Computed values

Ga2AlBP4 [Amm2], -4.5% uniaxial strain along [010] by DFT (r2SCAN) (remark: doubtful) => direction-averaged optical dielectric constant 9.325, directionally averaged long-wavelength refractive index 3.054
In2TeSSe [Cc] by DFT (r2SCAN) => electron effective mass 0.24 m_0
MgHg3SeTe3 [R3m] by DFT (r2SCAN) (remark: without LO-TO splitting) => highest phonon wavenumber at q = 0 (without LO–TO splitting) 256 cm⁻¹
Al2GaInSb4 [Pmm2] by rev-vdW-DF2 => directionally averaged hole effective mass (harmonic mean) 0.085 m_0
Ca2NF [R-3m] by hybrid DFT (HSE06) => calculated smallest direct gap 3.096 eV
NbRu3 [Pm-3m], on the lattice of NbNi3 by hybrid DFT (HSE06) (remark: without LO-TO splitting) => highest phonon wavenumber at q = 0 (without LO–TO splitting) 318 cm⁻¹
Mn3HgSe3Te [P3m1] by mTASK (remark: not the ground state) => directionally averaged hole effective mass (harmonic mean) 0.300 m_0, maximum local spin moment 4.643 Bohr magnetons
Pb2OFI [Cmme] by SevenNet-0+D3(BJ) (machine-learned potential) => cell volume per atom 23.4 Å³/atom
Sr3NF3 [P21/m] by hybrid DFT (HSE06) => calculated energy gap 2.64 eV
AlTl2KF6 [Fm-3m] by hybrid DFT (HSE06) => calculated energy gap 5.89 eV
W2TiC2Si [Amm2] by r2SCAN+SOC => average DOS within approximately ±0.2 eV of the Fermi level 0.600 states/eV per atom
Mg2CaSr3 [P4/mmm] by DFT (PBEsol) => bulk elastic modulus 18 GPa